| Formula | Symmetry | System | Theory | Remark | Result |
|---|---|---|---|---|---|
| Ga7AlP4As4 | P3m1, trigonal | Ge_As (site 4 of 4), 1/12 substitution | HSE06 | - | calculated maximum bandgap in the neighbourhood of the Fermi energy 1.194 eV; calculated E_LUMO − E_HOMO 0.000 eV |
| Na2HgSnSe4 | I-4, tetragonal | Ag_Hg, 1/4 substitution | DD-r2SCANH | doubtful | calculated maximum bandgap in the neighbourhood of the Fermi energy 1.194 eV |
| La2Cl5At | Pm, monoclinic | - | HSE06 | doubtful: this method may have relaxed the cell to another structure than the given one | calculated maximum bandgap in the neighbourhood of the Fermi energy 3.828 eV; calculated E_LUMO − E_HOMO 3.828 eV |
| Fr2LuAgBr6 | I4/mmm, tetragonal | Cl_Br, 1/18 substitution | PBEsol | - | calculated maximum bandgap in the neighbourhood of the Fermi energy 2.771 eV; calculated E_LUMO − E_HOMO 2.771 eV |